First-principles data

| Compound | System | Functional | Remark | Result |
|---|---|---|---|---|
| non-crystalline InGaZnO4 | O atom (bonded to 2 In and 1 Zn; to 3 In and 1 Zn without the defect; 2.69 Å from the defect) at interstitial H (charge +1; as a hydroxyl; nearest metals Ga at 2.4 Å, In at 2.6 Å, Ga at 2.8 Å, Ga at 2.9 Å and Zn at 3.0 Å) | LAK on r²SCAN geometries | such values missed their lab check; a learned potential made the glass; includes a lasting rearrangement of the glass | quadrupole coupling C_Q of ¹⁷O 2.67 MHz |
| amorphous SiO2 with 4.1 OH/nm² | reaction [C2F3O2]* + Hf(NMe2)4 → NMe2* + [C2F3O2]Hf(NMe2)3 (Hf(NMe2)4 = tetrakis(dimethylamido)hafnium) at a full inhibitor layer of CF3COOH (bound by CF3COOH + OH* → C2O2F3* + H2O; 3.4 per nm²), less one molecule per cell,, supercell area of 1.45 nm² | r²SCAN+rVV10 | not checked against measurements; a higher saddle may lie on the way; an unconfirmed saddle; one patch of a glass that a learned potential made; the slab has a lower form | transition-state energy (relative to the separated reactants) -0.64 eV; activation barrier (from the adsorbed state) 0.06 eV |